Calculated properties

With r²SCAN, we obtain for Sr2Ag3ZnSn4 [P-4m2] an occupation n_4d per Ag atom of 9.8, a DOS-weighted average of E − EF over occupied Ag 4d states of -5.21 eV, an occupation n_3d per Zn atom of 10, a DOS-weighted average of E − EF over occupied Zn 3d states of -7.41 eV, an occupation n_5s per Sn atom of 1.6 and a DOS-weighted average of E − EF over occupied Sn 5s states of -7.32 eV.
Calculations on CrB-type SrSi with r²SCAN yield an occupation n_3p per Si atom of 3.6 and a DOS-weighted average of E − EF over occupied Si 3p states of -2.57 eV.
With r²SCAN, we obtain for hexagonal La2CaSi6 [P6/mmm] an occupation n_5d per La atom of 2.3, a DOS-weighted average of E − EF over occupied La 5d states of -2.65 eV, an occupation n_4f per La atom of 0.2, a DOS-weighted average of E − EF over occupied La 4f states of -1.33 eV, an occupation n_3p per Si atom of 2.9 and a DOS-weighted average of E − EF over occupied Si 3p states of -3.95 eV.
With r2SCAN+rVV10, we obtain for orthorhombic Tl4KCl5 [Immm] an occupation n_3p per K atom of 6.0, a centroid of the occupied K 3p PDOS (E_VBM = 0) of -12.39 eV, an occupation n_6s per Tl atom of 1.9, a centroid of the occupied Tl 6s PDOS (E_VBM = 0) of -3.52 eV, an occupation n_6p per Tl atom of 0.8 and an occupation n_3p per Cl atom of 5.5.
With r²SCAN, we obtain for monoclinic Ga8Pt3La3 [C2/m] an occupation n_5d per La atom of 2.2, a DOS-weighted average of E − EF over occupied La 5d states of -2.99 eV, an occupation n_4f per La atom of 0.2, a DOS-weighted average of E − EF over occupied La 4f states of -1.92 eV, an occupation n_5d per Pt atom of 8.9 and a DOS-weighted average of E − EF over occupied Pt 5d states of -3.67 eV.
With r²SCAN, we obtain for rhombohedral Cr8FeZn3Se16 [R3m] an occupation n_4p per Se atom of 4.8 and a centroid of the occupied Se 4p PDOS (E_VBM = 0) of -3.34 eV.
With r²SCAN, we obtain for Hf3S4 [Cmmm] an occupation n_5d per Hf atom of 3.1, an occupation n_3p per S atom of 4.5 and a DOS-weighted average of E − EF over occupied S 3p states of -5.55 eV.
With r2SCAN+rVV10, we obtain for rhombohedral HfBaSb2 [R-3m] an occupation n_5p per Ba atom of 6.0, a DOS-weighted average of E − EF over occupied Ba 5p states of -13.73 eV, an occupation n_5d per Hf atom of 2.8, an occupation n_5s per Sb atom of 1.7, a DOS-weighted average of E − EF over occupied Sb 5s states of -9.06 eV and an occupation n_5p per Sb atom of 4.2.
Calculations on triclinic NiLi4Si2O7 [P1] with r2SCAN+U yield an occupation n_3d per Ni atom of 8.2, a centroid of the occupied Ni 3d PDOS (E_VBM = 0) of -2.54 eV, an occupation n_3p per Si atom of 0.9, a centroid of the occupied Si 3p PDOS (E_VBM = 0) of -4.11 eV, an occupation n_2p per O atom of 5.2 and a centroid of the occupied O 2p PDOS (E_VBM = 0) of -2.50 eV.
With r2SCAN+rVV10, we obtain for triclinic C23H15NO [P-1] an occupation n_2p per N atom of 3.4 and a centroid of the occupied N 2p PDOS (E_VBM = 0) of -3.54 eV.
Calculations on triclinic C15H11Br2CuN2O [P-1] with r2SCAN+rVV10 yield an occupation n_2p per C atom of 2.6, a centroid of the occupied C 2p PDOS (E_VBM = 0) of -6.06 eV, an occupation n_2p per O atom of 4.6, a centroid of the occupied O 2p PDOS (E_VBM = 0) of -5.05 eV, an occupation n_4p per Br atom of 5.3 and a centroid of the occupied Br 4p PDOS (E_VBM = 0) of -3.31 eV.
With r2SCAN+rVV10, we obtain for monoclinic Cs6TeI2Br2 [C2/m] an occupation n_5p per Cs atom of 6.0, a centroid of the occupied Cs 5p PDOS (E_VBM = 0) of -8.73 eV, an occupation n_5s per Te atom of 1.8, a centroid of the occupied Te 5s PDOS (E_VBM = 0) of -8.55 eV, an occupation n_5p per Te atom of 5.4 and a centroid of the occupied Te 5p PDOS (E_VBM = 0) of -0.05 eV.
Calculations on monoclinic NaH3As2O7 [C2/m] with r²SCAN yield an occupation n_1s per H atom of 0.3, a centroid of the occupied H 1s PDOS (E_VBM = 0) of -6.23 eV, an occupation n_4s per As atom of 0.6, a centroid of the occupied As 4s PDOS (E_VBM = 0) of -9.23 eV, an occupation n_4p per As atom of 1.2 and a centroid of the occupied As 4p PDOS (E_VBM = 0) of -5.07 eV.
Calculations on tetragonal AlPd2MgLa [P4/nmm] with r²SCAN yield an occupation n_3p per Al atom of 2.1 and a DOS-weighted average of E − EF over occupied Al 3p states of -2.62 eV.
Calculations on orthorhombic Pt2CrSi3 [Pmc21] with r²SCAN yield an occupation n_3d per Cr atom of 5.5, a DOS-weighted average of E − EF over occupied Cr 3d states of -2.29 eV, an occupation n_5d per Pt atom of 8.9, a DOS-weighted average of E − EF over occupied Pt 5d states of -4.76 eV, an occupation n_3p per Si atom of 2.7 and a DOS-weighted average of E − EF over occupied Si 3p states of -4.89 eV.
Calculations on triclinic C12H8N2O9P2VZn2 [P-1] with r2SCAN+rVV10 yield an occupation n_3d per V atom of 3.1, a centroid of the occupied V 3d PDOS (E_VBM = 0) of -3.57 eV, an occupation n_2p per C atom of 2.6, a centroid of the occupied C 2p PDOS (E_VBM = 0) of -5.89 eV, an occupation n_3p per P atom of 1.0 and a centroid of the occupied P 3p PDOS (E_VBM = 0) of -7.12 eV.
Calculations on orthorhombic GaNi12B5 [Immm] with r²SCAN yield an occupation n_3d per Ni atom of 8.8, a DOS-weighted average of E − EF over occupied Ni 3d states of -2.34 eV, an occupation n_4s per Ga atom of 1.3, a DOS-weighted average of E − EF over occupied Ga 4s states of -8.23 eV, an occupation n_4p per Ga atom of 2.6 and a DOS-weighted average of E − EF over occupied Ga 4p states of -4.50 eV.
Calculations on orthorhombic In3RhMgLa [Pmma] with r²SCAN yield an occupation n_5d per La atom of 2.2, a DOS-weighted average of E − EF over occupied La 5d states of -2.09 eV, an occupation n_4f per La atom of 0.2, a DOS-weighted average of E − EF over occupied La 4f states of -1.25 eV, an occupation n_4d per Rh atom of 8.5 and a DOS-weighted average of E − EF over occupied Rh 4d states of -2.23 eV.
Calculations on cubic W5Nb11 [Pm-3m] with r²SCAN yield an occupation n_4d per Nb atom of 4.3, a DOS-weighted average of E − EF over occupied Nb 4d states of -1.86 eV, an occupation n_5d per W atom of 4.9 and a DOS-weighted average of E − EF over occupied W 5d states of -1.91 eV.
With r²SCAN, we obtain for orthorhombic SnPd4Sb [Pnma] an occupation n_5s per Sb atom of 1.6, a DOS-weighted average of E − EF over occupied Sb 5s states of -10.35 eV, an occupation n_5p per Sb atom of 3.3 and a DOS-weighted average of E − EF over occupied Sb 5p states of -4.69 eV.
With r²SCAN, we obtain for trigonal Ir2CaO6 [P-31m] an occupation n_5d per Ir atom of 6.4, a centroid of the occupied Ir 5d PDOS (E_VBM = 0) of -4.19 eV, an occupation n_2p per O atom of 4.9 and a centroid of the occupied O 2p PDOS (E_VBM = 0) of -4.11 eV.
Calculations on LiPmS2 [R-3m] with r²SCAN yield an occupation n_5d per Pm atom of 1.8, an occupation n_3p per S atom of 4.9 and a centroid of the occupied S 3p PDOS (E_VBM = 0) of -1.67 eV.
With r²SCAN, we obtain for tetragonal Pd3RuY2Si4 [P-4m2] an occupation n_4d per Y atom of 2.1, a DOS-weighted average of E − EF over occupied Y 4d states of -2.77 eV, an occupation n_4d per Ru atom of 7.5, a DOS-weighted average of E − EF over occupied Ru 4d states of -2.70 eV, an occupation n_4d per Pd atom of 9.2 and a DOS-weighted average of E − EF over occupied Pd 4d states of -4.19 eV.
Calculations on tetragonal InPt3Sc4 [P4/mmm] with r²SCAN yield an occupation n_5p per In atom of 2.7 and a DOS-weighted average of E − EF over occupied In 5p states of -2.73 eV.
Calculations on cubic AlFeNi2 [Fm-3m] with r²SCAN yield an occupation n_3d per Ni atom of 8.9, a DOS-weighted average of E − EF over occupied Ni 3d states of -2.37 eV, an occupation n_3d per Fe atom of 6.6, a DOS-weighted average of E − EF over occupied Fe 3d states of -3.60 eV, an occupation n_3p per Al atom of 2.8 and a DOS-weighted average of E − EF over occupied Al 3p states of -4.09 eV.
Calculations on tetragonal Sn4NiMg [I4/mcm] with r²SCAN yield an occupation n_3d per Ni atom of 8.9, a DOS-weighted average of E − EF over occupied Ni 3d states of -2.12 eV, an occupation n_5s per Sn atom of 1.6, a DOS-weighted average of E − EF over occupied Sn 5s states of -7.10 eV, an occupation n_5p per Sn atom of 2.7 and a DOS-weighted average of E − EF over occupied Sn 5p states of -3.52 eV.
With r²SCAN, we obtain for tetragonal Al3Ga2Hf [P-4m2] an occupation n_3p per Al atom of 1.9 and a DOS-weighted average of E − EF over occupied Al 3p states of -3.92 eV.
With r²SCAN, we obtain for YScPd [Pnma] an occupation n_4d per Y atom of 2.1, a DOS-weighted average of E − EF over occupied Y 4d states of -1.61 eV, an occupation n_3d per Sc atom of 1.8, a DOS-weighted average of E − EF over occupied Sc 3d states of -1.47 eV, an occupation n_4d per Pd atom of 9.2 and a DOS-weighted average of E − EF over occupied Pd 4d states of -3.58 eV.
Calculations on tetragonal Be3Os [I4/mmm] with r²SCAN yield an occupation n_5d per Os atom of 7.0 and a centroid of the occupied Os 5d PDOS (E_VBM = 0) of -3.46 eV.
Calculations on Pd2Pt6Ga [P42/mnm] with r²SCAN yield an occupation n_4d per Pd atom of 9.2, a DOS-weighted average of E − EF over occupied Pd 4d states of -2.99 eV, an occupation n_5d per Pt atom of 8.9, a DOS-weighted average of E − EF over occupied Pt 5d states of -3.29 eV, an occupation n_4s per Ga atom of 1.1 and a DOS-weighted average of E − EF over occupied Ga 4s states of -7.67 eV.
Calculations on AsO2 [Pc] with r2SCAN+rVV10 yield an occupation n_4s per As atom of 1.0, a centroid of the occupied As 4s PDOS (E_VBM = 0) of -7.67 eV, an occupation n_4p per As atom of 1.4, a centroid of the occupied As 4p PDOS (E_VBM = 0) of -4.76 eV, an occupation n_2p per O atom of 4.9 and a centroid of the occupied O 2p PDOS (E_VBM = 0) of -3.08 eV.
Calculations on monoclinic FePbP2O7 [P21/c] with r2SCAN+U yield an occupation n_6s per Pb atom of 1.9, a centroid of the occupied Pb 6s PDOS (E_VBM = 0) of -6.15 eV, an occupation n_6p per Pb atom of 0.8, a centroid of the occupied Pb 6p PDOS (E_VBM = 0) of -5.13 eV, an occupation n_3d per Fe atom of 6.2 and a centroid of the occupied Fe 3d PDOS (E_VBM = 0) of -3.24 eV.